* cubic ScTiCuZn [F-43m]: r2SCAN bulk elastic modulus 103 GPa
* tetragonal ScTi2Cu4 [I4/mmm]: r2SCAN bulk elastic modulus 131 GPa
* monoclinic Sc3AsPO [P21/m]: r2SCAN bulk elastic modulus 85 GPa
* Mg2Ni3O8 [C2/m]: r²SCAN+U bulk elastic modulus 160 GPa
* KSmP4O12 [C2/c]: r2SCAN bulk elastic modulus 34 GPa
* orthorhombic Ba2AlSn2 [Ibam]: r2SCAN bulk elastic modulus 30 GPa
* La2YIn3 [P4/mmm]: r2SCAN bulk elastic modulus 54 GPa
* AgInSiSe4 [I-4]: r²SCAN+rVV10 bulk elastic modulus 38 GPa
* hexagonal LaPdZn [P63/mmc]: r2SCAN bulk elastic modulus 76 GPa
* K2LiInAs2 [Cmce]: r²SCAN+rVV10 bulk elastic modulus 29 GPa
* LaYPd4Sn2 [P-6m2]: r2SCAN bulk elastic modulus 103 GPa
* orthorhombic PtCu3Au2 [Cmmm]: r2SCAN bulk elastic modulus 175 GPa
* MnVO4 [Imma]: r²SCAN+U bulk elastic modulus 129 GPa
* LaMn3Cr4O12 [Im-3]: r²SCAN+U bulk elastic modulus 218 GPa
* Ca(BH4)2 [P42/m]: r2SCAN bulk elastic modulus 20 GPa
* PdInTaO6 [P42nm]: r2SCAN bulk elastic modulus 217 GPa
* orthorhombic mercury(II) bromide iodide [Cmc21]: r²SCAN+rVV10 bulk elastic modulus 12 GPa
* triclinic C12H9ClN2O4 [P-1]: r²SCAN+rVV10 bulk elastic modulus 15 GPa
* Ca6In2NS [Fm-3m]: r²SCAN+rVV10 bulk elastic modulus 46 GPa
* SrCaN4 [C2]: r2SCAN bulk elastic modulus 68 GPa
* triclinic FeTeBr7 [P1]: r²SCAN+U+rVV10 bulk elastic modulus 12 GPa
* trigonal Sr3OS2 [P-3m1]: r2SCAN bulk elastic modulus 60 GPa
* tetragonal Sr5MgGa4 [P4/mmm]: r2SCAN bulk elastic modulus 30 GPa
* tetragonal La2Pd4Zn3Ga [P-4m2]: r2SCAN bulk elastic modulus 100 GPa